Simulation summary

yttrium silver lead silicide (Y3Ag3PbSi2) (P-6) / PBE / volumetric mass density: 7.258 g cm⁻³ / ⟨dNN⟩: 2.833 Å / unit-cell parameter a: 7.248 Å / c lattice constant: 4.293 Å / average bond length from Pb to its 9 closest atoms: 3.056 Å / average bond length from Si to its 9 closest atoms: 2.874 Å
WHfMo2S5Se3 (Pm) / PBE+D3(BJ) / volumetric mass density: 6.881 g cm⁻³ / ⟨dNN⟩: 2.454 Å / unit-cell parameter a: 5.718 Å / b: 3.272 Å / c lattice constant: 12.27 Å / angle between the a and c axes of the conventional cell: 90.75 °
PtPd3Si2Ge2 (Cmc21) / r2SCAN / volumetric mass density: 9.564 g cm⁻³ / ⟨dNN⟩: 2.459 Å / unit-cell parameter a: 7.123 Å / b: 12.32 Å / c lattice constant: 5.666 Å / average bond length from Si to its 8 closest atoms: 2.634 Å
gallium aluminum indium antimonide (Ga2AlInSb4) (Pm) / LDA / volumetric mass density: 5.440 g cm⁻³ / ⟨dNN⟩: 2.644 Å / average bond length from Al to its 4 closest atoms: 2.649 Å / average bond length from In to its 4 closest atoms: 2.747 Å